First-principles data

| crystal | space group | system | theory | remark | result |
|---|---|---|---|---|---|
| Ge | - | N_{Ge} center, at the measured lattice, charge 0, spin 1/2, about C3v symmetry, nucleus: Ge with 1 N at 2.12 Å and 3 Ge at 2.49 to 2.50 Å, with the most spin, mean of 3 alike | HSE06 | probably depends on the cell's size; sensitive to the k-mesh | Voronoi spin population of the atom 0.092 electrons; spin-up minus spin-down s occupation in the atom's PAW sphere 0.016 electrons; p contribution to the site's PAW-sphere spin magnetisation 0.032 electrons; d-projected spin magnetization within the atom's PAW sphere 0.001 electrons |
| Ru(0001) (clean surface) | - | full inhibitor layer of diethyl sulfide (bound by Et2S → C2H5S* + C2H5*), 1.57 nm² slab cell, inhibitor loading 2.5 molecules/nm² | optB88-vdW//r2SCAN+rVV10 | r2SCAN+rVV10 missed its lab check on layers' densities and losses; this form may be reached only by further steps | reaction energy per molecule, averaged over the layer -2.48 eV; ΔE_r of re-attaching the weakest-held molecule -2.35 eV |
| Mg–Ta pair (neutral atoms, isolated) | - | lowest state identified, atoms colliding head-on, vs. initial relative kinetic energy | scalar-relativistic ωB97M-V | not checked against measurements | minimum internuclear distance at a collision energy of 300 eV 0.759 Å; minimum internuclear distance at a collision energy of 1000 eV 0.538 Å; minimum internuclear distance at a collision energy of 3000 eV 0.3713 Å |
| aniline adsorbed on AlN(0001), with NH2 on three in four of the top Al atoms and NH3 on the rest | - | intact molecule, surface coverage 1.00 nm^-2 | r2SCAN+rVV10 | the slab has an unscreened polarization field | sum of the net atomic Bader charges over the adsorbate 0.01 e; change in vacuum level on adsorption 0.62 eV |
| 4H-SiC | P63mc | F on C's site next to a vacancy of C, 4H polytype, charge 0, spin 1/2, on the quasi-cubic site of C and the quasi-cubic site of C, about C1 symmetry, nucleus: Si with 4 C at 1.85 to 1.90 Å, 2.9 Å from the atom with the most spin | HSE06 | - | Voronoi spin population of the atom 0.027 electrons; spin-up minus spin-down s occupation in the atom's PAW sphere 0.003 electrons; p contribution to the site's PAW-sphere spin magnetisation 0.004 electrons; d-projected spin magnetization within the atom's PAW sphere 0.006 electrons |
| amorphous Al2O3 with 7.2 OH per nm² | - | reaction O-H* + SiMe2Cl2 → O-SiMe2Cl* + HCl (SiMe2Cl2 = dichlorodimethylsilane), 1.11 nm² cell | r2SCAN+rVV10 | one patch of a glass that a learned potential made; the slab has a lower form | Bader net atomic charge of the reacting O at the saddle point -1.49 e; Bader net atomic charge of the reacting H at the saddle point 0.62 e; Bader net atomic charge of the reacting Si at the saddle point 2.96 e; Bader net atomic charge of the reacting Cl at the saddle point -0.75 e |
| pseudomorphic Co/Cu(100) | - | - | rev-vdW-DF2 | the same calculation in r2SCAN+rVV10 missed its lab check on wetting | wetting energy per atom for monolayer 1 (relative to unstrained bulk metal, negative if wetting is favorable) 0.73 eV; layer-resolved formation energy per atom, ML 2, relative to unstrained bulk metal -0.09 eV; layer-resolved formation energy per atom, ML 3, relative to unstrained bulk metal 0.10 eV; γ(1 ML/substrate) − γ(bare substrate), with μ_metal = E_bulk 1.79 J/m2; E_b per atom at 1 ML vs. free atoms (positive = bound) 4.44 eV; energy per atom to bury the first monolayer beneath the top substrate layer -0.31 eV |
| intermetallic Li2MgPb | Fm-3m | r2SCAN lattice parameters and atomic positions | HSE06 + Boltzmann transport with a constant mean free path | not checked against measurements | transverse orbital magnetoresistance Δρ/ρ at Bλ = 100 T nm (averaged over three axes) 1.4 %; transverse orbital magnetoresistance Δρ/ρ at Bλ = 1000 T nm (averaged over three axes) 43 %; longitudinal orbital MR (three-axis average, field × mean free path = 100 T nm) 0.93 %; longitudinal orbital MR (three-axis average, field × mean free path = 1000 T nm) 15 % |
| amorphous-phase InGaZnO4 | - | O atom (bonded to 1 Ga and 2 Zn; 3.50 Å from the defect) at interstitial H (charge +1; as a hydroxyl; nearest metals Ga at 2.5 Å, Zn at 2.5 Å, Zn at 2.7 Å, Ga at 2.8 Å and Ga at 3.0 Å) | r2SCAN | not checked against measurements; a learned potential made the glass; includes a lasting rearrangement of the glass; without the cell's charged background, about 0.2 eV higher per unit of positive charge; with the core hole its sign may differ | initial-state O 1s core-level shift (CLS) from the mean O binding energy in the defect-free film -0.64 eV; O 1s binding energy shift without final-state effects, relative to the same atom in the absence of the defect -0.10 eV |
| the reaction Al(Me-amd)I2* → Al(Me-amd)I* + I* on Al/Ni-terminated NiAl(110) | - | Me-amd: N,N'-dimethylacetamidinate | RPBE//rev-vdW-DF2 | this method puts whole depositions too far uphill | reaction energy E_rxn, non-interacting separate adsorbates -0.56 eV |
| gas-phase reaction Mo(OiPr)5 → MoH(OiPr)4 + Me2CO | - | - | transition-state theory on ωB97M-V//PBE0-D3(BJ) | not checked against measurements; the saddle lies below the separated products | log10(k∞/s⁻¹) at 200 °C -3.6; log10(k∞/s⁻¹) at 300 °C -0.7; log10(k∞/s⁻¹) at 400 °C 1.4 |
| In-substituted, oxygen-deficient TiO2 (α-PbO2 type, 2 Ti replaced and 1 O removed per 12 f.u.) | - | lowest-energy config. found, stress σ = 0, s.g. P1 | r2SCAN+rVV10 | not checked against measurements; the α-PbO2-type cell's phonons weren't tested | smallest lattice constant 4.606 Å; median cell edge length 4.973 Å; longest cell parameter 5.567 Å; V/Z 31.88 Å^3; largest deviation of an atom from its ideal position 0.47 Å |